compound & symmetry & case & theory & energy of formation [eV/atom] \\
\hline
ScIn3S6 & R32 & R32 order with 38% unlike pairs & PET-MAD-S 1.6 (machine-learned potential) & -1.11 \\